Simulation summary

Formula; Symmetry; Case; Theory; Remark; Result
a-SiO2 with 4.1 F atoms/nm²; -; etch step (*O)3SiF + ClF3(g) → (*O)2SiF2 + *OClF2 (ClF3 breaking the Si-O back bond), at the Si that starts bonded to F at 1.56, O at 1.61, O at 1.62 and O at 1.64 Å, whose 1.64 Å bond breaks, 1.45 nm² cell; transition-state theory on HSE06-D3(BJ)//r2SCAN+rVV10 with a CCSD(T) cluster correction; "r2SCAN+rVV10 missed its lab check on barriers; a lower path may exist; one patch of a glass that a learned potential made; one site of one small amorphous model; the surface is metastable, as it has a lower form"; "log base 10 of the number of barrier crossings per second per open site from the gas at 25 °C and 1 Torr -11.6; log base 10 of the number of barrier crossings per second per open site from the gas at 250 °C and 1 Torr -6.4; log base 10 of the number of barrier crossings per second per open site from the gas at 600 °C and 1 Torr -3.4; base-10 logarithm of the first-order rate constant in s⁻¹ for reaction of the adsorbed reactant at 25 °C -6.0; base-10 logarithm of the first-order rate constant in s⁻¹ for reaction of the adsorbed reactant at 250 °C 1.5; base-10 logarithm of the first-order rate constant in s⁻¹ for reaction of the adsorbed reactant at 600 °C 5.5"
monoclinic HfO2; -; Nb substituting for Hf next to the H interstitial (Nb_Hf–H_i), in its lowest form at each charge; HSE06; not checked against measurements; "defect relaxation volume for q = 0 -2.1 Å3; slope of the defect formation energy versus biaxial strain in the (001) plane (tensile positive) for charge state 0 -26 meV/%; ∂E_form/∂ε for [100] uniaxial loading with free lateral relaxation, tensile strain positive, charge 0 7 meV/%"
zinc-blende BP; -; Au interstitial (Au_i); r2SCAN with HSE06 band edges; "a lower state may be missing; such peaks were too low in GaN"; free-to-bound emission peak (radiative hole capture, initial q = 0) 1.07 eV
amorphous In-Ga-Zn oxide (In:Ga:Zn = 10:1:1); -; "O atom (bonded to 3 In; 3.38 Å from the defect) at interstitial H (charge -1; as H on metal; nearest metals Ga at 1.6 Å, In at 2.9 Å, In at 3.1 Å, Zn at 3.2 Å and In at 3.3 Å)"; r2SCAN; "such values missed their lab check; a learned potential made the glass; the structure isn't a minimum in HSE06; usually not the lowest form at this charge"; "¹⁷O C_Q 3.12 MHz; η (EFG) 0.38"
Si-I; -; substitutional Au atom next to the Li interstitial (Au_Si–Li_i), charge 0, spin 1, about C3v symmetry, nucleus: Si with 4 Si at 2.33 to 2.35 Å, 6.11 Å from the atom with the most spin, mean of 3 alike; r2SCAN on HSE06 geometries; "the ground state is unsure; the isotropic part lacks core polarization"; "A_iso(²⁹Si) -7.56 MHz; ²⁹Si anisotropic hyperfine parameter b (with A∥ = a + 2b) -1.68 MHz"
hydrolysis of the Si–O bond of Si(CH3)(OH)2-OH (a low-k organosilicate cluster model) in aqueous solution; -; 3 further explicit waters, in pure water, associative path; ωB97M-V/C-PCM//B3LYP-D4; "this method missed its lab check; the change with temperature is unreliable"; "decadic logarithm of the Eyring–Polanyi rate per bond in s⁻¹ at 80 °C in neat water -6.5; decadic logarithm of the Eyring–Polanyi rate per bond in s⁻¹ at 160 °C in neat water -4.7"
clean W(110) + 14.2 H/nm²; -; recoil ejection of WH from the surface, kick along the outward normal to the group WH as a whole with ligands that it shared with its neighbours, which has 10 W-W, 2 W-H and 2 H-W bonds to the surface and whose W lies 1.10 Å below the highest atom, 0.85 nm² cell at 0 K, one trajectory after a recoil of 11.74 eV; r2SCAN molecular dynamics; -; "potential energy change ΔV at 16.19 fs along the trajectory 1.32 eV; potential energy change ΔV at 31.59 fs along the trajectory 3.02 eV; potential energy change ΔV at 48.69 fs along the trajectory 4.60 eV; potential energy change ΔV at 70.22 fs along the trajectory 6.54 eV; potential energy change ΔV at 94.42 fs along the trajectory 8.21 eV; potential energy change ΔV at 125.22 fs along the trajectory 9.28 eV"
CHF3 adsorption on GaN(0001) covered by NH2 on 0.75 and NH3 on 0.25 of the top Ga atoms; -; coverage 0.95 per nm², intact; rev-vdW-DF2//r2SCAN+rVV10; "not checked against measurements; the slab has an unscreened polarization field"; ΔE_ads (negative means binding) -0.20 eV
In–N bond cleavage in InF2(H2O)-NHIn(OH)2(H2O) (a cluster model of InN) by HF in aqueous solution; -; 3 further explicit waters, etchant at 1 mol/L, a path on which the metal first binds the new group; B3LYP-D4/C-PCM; "this method missed its lab check; the metal has fewer neighbors than in many solids, so may react far more easily than its film; the metal may hold too few waters; ωB97M-V's barriers on metals are below measured ones; forms with a further bridge, which can be much lower, were left out"; Gibbs free energy rise ΔG (25 °C, between the two barrier-defining points of ωB97M-V) 75.0 kJ mol⁻¹
the reactant complex of the gas-phase protolysis IrCl3 + HCOOH → Ir(HCOO)Cl2 + HCl; -; triplet; ωB97X-D3(BJ); -; "length of the Ir–Cl bond that is cleaved in the reaction 2.30 Å; Ir-Cl Mayer bond order (bond broken by the reaction) 0.79; length of the H–O bond that is cleaved in the reaction 1.01 Å; H-O Mayer bond order (bond broken by the reaction) 0.82; r(Ir–O) for the bond made in the reaction 2.10 Å; MBO(Ir–O) for the bond formed during the reaction 0.39"
hydrogenated amorphous Si network (H12Si108) in which 10% of the atoms are H; -; reaction Si-Si + CH3OH → Si-OCH3 + H-Si of one molecule with one Si-Si bond, at one 2.47 Å bond picked for a low transition state, with the attacked Si bonded to 4 Si, and the leaving Si to 4 Si at angles of 102°, 104° and 135° to the bond; rev-vdW-DF2 on r2SCAN+rVV10 geometries; "barely checked against measurements; a learned potential made the glass; other bonds change too; some cells of the glass have a lower form; probably about 0.2 eV too low, to judge by coupled cluster on molecules; the highest of 3 saddles"; E_TS (vs. free gas + empty glass) 0.43 eV
hexagonal ZnO (P63mc) with Ti substituting for 6.25% of the Zn atoms (2.6×10²¹ cm⁻³); -; periodic array of neutral dopants, at the undoped r2SCAN lattice, site symmetry m, no spin-orbit coupling; r2SCAN; "not checked against measurements; another form is close in energy, and other methods may prefer it"; "Ē(third-lowest majority-spin Ti d level, CB) − E_VBM 4.53 eV; bottom of the third-lowest majority-spin Ti d level in the conduction band (above the valence band edge) 4.06 eV; top of the third-lowest majority-spin Ti d level in the conduction band (above the valence band edge) 5.20 eV; fractional occupation of the third-lowest majority-channel Ti d state in the conduction band 0.0 %; share on Ti of the third-lowest majority-spin Ti d level in the conduction band 60 %"
cubic Cu; Fm-3m; decohesion at a (100) layer of gallium atoms substituting for copper, 3.92 Ga per nm² or 1 per 4 primitive cells of the plane, neutral cell, cut between atomic planes 1.79 Å apart; PBEsol on rescaled r2SCAN geometries; the same calculation in r2SCAN missed its lab check; "change in relaxed cleavage energy per gallium atom (energy of segregation from the crystal to the cleaved surface, negative means embrittlement) -0.44 eV; relative change in relaxed work of separation with respect to the pure crystal -7.6 %"
Al(111) (clean surface); -; ordered monolayer of the phosphonic acid C11H25O3P (R-PO(OH)2 → RPO3H* + ½ H2, R = undecyl); optB88-vdW on rev-vdW-DF2 geometries; this kind of calculation missed its lab check; grafting density σ with minimum energy per molecule (σ = 3.63, 4.15 or 4.84) 4.15 molecules/nm²
cubic ordered In0.25Al0.75As; P-43m; K substituting for In (K_In), an ordered alloy; DD-RSH-CAM; "not converged with the cell's size; a charge may not be stable"; "(2+/+) charge transition level above the VBM 0.00 eV; (2+/+) charge transition level below the CBM 2.25 eV"
wurtzite AlN; P63mc; Ga on Al's site next to Ti on Al's site, charge 0, spin 1/2, about C1 symmetry, nucleus: Al with 4 N at 1.87 to 1.90 Å, 3.15 Å from the atom with the most spin; DD-PBE0 on HSE06 geometries; the isotropic part lacks core polarization; "²⁷Al isotropic hyperfine coupling constant 13.4 MHz; b(²⁷Al) = (A_∥ − A_iso)/2 1.16 MHz"
SiFN(CH3)2* → N(CH3)2* + SiF* on HfSi(210) (Si-term., b < c < a); -; -; RPBE//rev-vdW-DF2; the saddle has no imaginary mode on a rigid slab; activation barrier relative to the adsorbed reactant 0.98 eV
gaseous ZnI; -; name: zinc monoiodide; binary-encounter-Bethe (BEB) theory on G0W0 levels//ωB97X-D3(BJ); this method missed its lab check; peak total electron-impact ionisation cross-section 9.26 Å²
gas-phase ligand exchange between Cu(acac)2 and SiH2I2 yielding Cu(acac)I and SiH2IOC(CH3)(CHC(CH3)(O)); -; acac: acetylacetonate; ωB97X-D3(BJ); -; "Δ_rS(298 K, 1 bar) 18.7 J/(mol K); zero-point energy correction to the reaction enthalpy 3.2 kJ mol⁻¹"
4H-SiC; -; Sc substituting for Si next to a vacant C site (Sc_Si–Va_C), on the hexagonal site of C and the quasi-cubic site of Si, net spin 0 μB at charge -1 and 1 μB at charge -2; r2SCAN; "the spin is unsure; a lower electronic state was found; such values missed their lab check"; FWHM at 0 K of the luminescence from hole capture by a centre of charge -2 0.37 eV
a-Hf2Si2O5N2; -; reaction Si-O + NH3 → Si-NH2 + H-O of one molecule with one Si-O bond, at one 1.61 Å bond picked for a low transition state, with the attacked Si bonded to 3 O and 1 N, and the leaving O to 1 Si and 1 Hf at an angle of 166° to the bond, in the product; r2SCAN+rVV10; "a learned potential made the glass; other bonds change too; the attacked bond doesn't fully break"; "d(Si–O) between the attacked and leaving atoms 1.72 Å; d(Si–N) between the attacked atom and the N from the molecule 1.95 Å; distance between the attacking molecule's nitrogen and the transferring hydrogen 3.26 Å; leaving O–transferred H separation 0.98 Å"
amorphous 3:2:1 indium-gallium-zinc oxide; -; "O atom (bonded to 2 In, 1 Ga and 1 Zn; 3.98 Å from the defect) at interstitial H (charge +1; as a hydroxyl; nearest metals Ga at 2.2 Å, Ga at 2.4 Å, Zn at 2.5 Å, In at 3.0 Å and In at 3.0 Å)"; r2SCAN; "such values missed their lab check; a learned potential made the glass"; "¹⁷O C_Q -2.50 MHz; η (EFG) 0.85"
initially bare diamond(100), with symmetric dimers (2×1), then modified (added F: 7.9 per nm²); -; recoil ejection of F from the surface, kick along the outward normal to the F atom, which has 1 F-C bond to the surface and is outermost, 1.01 nm² cell at 0 K, one trajectory after a recoil of 5.645 eV; r2SCAN molecular dynamics; -; "potential energy change ΔV at 7.58 fs along the trajectory 1.78 eV; potential energy change ΔV at 17.68 fs along the trajectory 3.69 eV; potential energy change ΔV at 32.22 fs along the trajectory 4.56 eV; potential energy change ΔV at 50.41 fs along the trajectory 4.81 eV"
amorphous In2O3; -; "O atom (bonded to 4 In; 1.74 Å from the defect) at interstitial H (charge +1; as a hydroxyl; nearest metals In at 2.6 Å, In at 2.6 Å, In at 2.6 Å, In at 2.7 Å and In at 2.8 Å)"; r2SCAN; "such values missed their lab check; a learned potential made the glass"; "¹⁷O C_Q 2.44 MHz; η (EFG) 0.54"